First-principles data

[DD-r²SCAN] zinc-blende SiGe (F-43m), B on Ge's site, an ordered alloy, in its lowest form at each charge (remark: not checked against measurements): isotropic principal value of the elastic dipole (positive if it expands the crystal) (charge -1, Fermi level at the valence band top) = -11.7 eV